DFT results

## monoclinic lithium niobate (C2/m), +1.6% uniaxial strain along [010]
LAK results
hole effective mass m<sub>h</sub>* harmonically averaged over directions: 1.473 m₀

## cubic CoHfSi (F-43m)
DFT (PBEsol) results
remark: without LO-TO splitting
highest Γ-point phonon frequency: 271 1/cm